r²SCAN ΔSCF on r²SCAN+rVV10 geometries run on bare C54-TiSi2(001), surface Ti atom (bonded to 7 Si, and to O of the adsorbate; 0.1 Å above the adsorbate-free surface's top heavy atom; one of 2 alike) beside intact adsorbed RuO4, coverage 0.64 per nm² (remark: its lab check passed, but had no case like this; the thin slab distorts; the surface is metastable, as it has a lower form; partly dissociated, with a bond stretched by over 18%; at best metastable, as a reacted form is lower; a bond of the surface opens) finished: Ti 2p3/2 chemical shift referenced to the substrate's own Ti 2p3/2 line = 0.81 eV, initial-state component of the Ti 2p3/2 binding energy shift with respect to the substrate line = 0.93 eV, relaxation contribution to the Ti 2p3/2 chemical shift with respect to the substrate peak = -0.12 eV
PBEsol ΔSCF on r²SCAN+rVV10 geometries run on bare TiN(100), surface Ti atom (bonded to 5 N, and to F of the adsorbate; 0.1 Å above the adsorbate-free surface's top heavy atom; one of 4 alike) beside reacted SF6 (split into F2S (with no bond to the surface) and 4 × F (on Ti)), coverage 0.86 per nm² (remark: its lab check passed, but had no case like this; other products may be lower) finished: Ti 2p3/2 chemical shift referenced to the substrate's own Ti 2p3/2 line = 0.81 eV
PBEsol ΔSCF on r²SCAN+rVV10 geometries run on bare (110) surface of rutile TiO2, surface Ti atom (bonded to 5 O, and to N of the adsorbate; 0.9 Å below the adsorbate-free surface's top heavy atom) beside the adsorbed product of the step SiMe3(NMe2) → SiMe3* + NMe2*, at a coverage of 0.87/nm² (remark: its lab check passed, but had no case like this; the product may have lower forms; less sure for a transition metal in a compound) finished: Ti 2p3/2 chemical shift referenced to the substrate's own Ti 2p3/2 line = -0.48 eV